Computed values

Compound  Symmetry  Functional  ΔEf [eV atom⁻¹]
Hf1 Ru1 Si1  P-62m  r2SCAN  -0.98
S2 Se2 Ta1 W1  P-6m2  PBE  -0.82
Pb(OH)Br  R3m  r2SCAN  -1.13
Al2 F12 Na3 Sc1  C2  r2SCAN  -3.65